| formula | space group | system | method | mean atomic volume [Å^3/atom] |
|---|---|---|---|---|
| Pd6NiAu | P4/mmm | spins alternating (110) planes | GGA-PBEsol | 14.4 |
| tetragonal Zr₄CoNi₃Ge₄ | I4̄2m, No. 121 | - | r²SCAN | 15.7 |
| hexagonal SbSeBr | P6₃mc, No. 186 | - | rev-vdW-DF2 | 29.8 |
| Ag2CaCl4 | C2/m | - | r²SCAN | 25.9 |